DFT results

1. Nb2WCN2 (P3m1), uniaxial [0001] strain of +1.6%: GGA-PBE electronic DOS in a window of about ±0.2 eV centered on the Fermi energy 0.160 states/eV per atom, strain energy E_s 5.878 meV atom⁻¹, applied uniaxial stress (σ > 0 for tension) 11.17 GPa